Simulation summary

When AlFeO3 (R-3, rhombohedral) is calculated with r2SCAN+U, the electron band mass is 5.00 m_0.

When AlB2-type TiU2 is calculated with r²SCAN, the D(EF) with spin-orbit interaction is 1.40 per eV per atom.

When ClDy2IS2 (Pmm2, orthorhombic) is calculated with r2SCAN+rVV10 shifted to the HSE06 gap, the refractive index n along [100] at λ = 589 nm is 2.28, the refractive index along the b axis at 589 nm is 2.29 and the n (E ∥ c, λ = 589 nm) is 2.18.

When Fr4O17Pa3Si4 (C2/m, monoclinic) is calculated with r²SCAN, the average QTAIM charge of Fr is 0.90 e, the average QTAIM charge of Pa is 2.96 e, the average QTAIM charge of Si is 3.31 e and the average QTAIM charge of O is -1.51 e.

When GaNd3 (Pm-3m, cubic) is calculated with r²SCAN, the plasma frequency ωp is 4.08 eV, the rms Fermi velocity ⟨v_F²⟩^(1/2) is 3.67 ×10⁵ m/s and the product of resistivity and mean free path is 12.0 ×10⁻¹⁶ Ω m².

We ran r²SCAN on Ca4GaNi3 (Pmm2, orthorhombic) and found that its spectral extent of optical hyperbolicity is 0.00 eV and its mean imaginary part of the interband dielectric function from 800 to 2500 nm is 28.

When I5Rb4Tl (Immm, orthorhombic) is calculated with r2SCAN shifted to the HSE06 gap with spin–orbit coupling, the threshold energy for direct absorption of 1 per micrometer is 3.60 eV, the calculated offset of the absorption onset above the band gap is 0.04 eV, the threshold energy for direct absorption of 10 per micrometer is 3.68 eV, the direct absorption coefficient at 589 nm is 0.00 per μm and the ideal solar cell efficiency for a 0.5 μm thick absorber with direct absorption only is 0.9 %.

We ran r2SCAN+U on CsCrP2O7 (P21/c) and found that its magnetic moment per atom is 0.0 μ_B/atom.